The reaction SiCl4 → SiCl3* + Cl* (dissociative adsorption) on bare Rh(111) (0.99 nm² cell) was studied in r2SCAN+rVV10 (remark: r2SCAN+rVV10's magnetism here may be an artefact), where its net Bader charge of the reacting Rh atom at the saddle point equals -0.06 e, its net Bader charge of the reacting Si atom at the saddle point equals 2.85 e and its net Bader charge of the reacting Cl atom at the saddle point equals -0.72 e.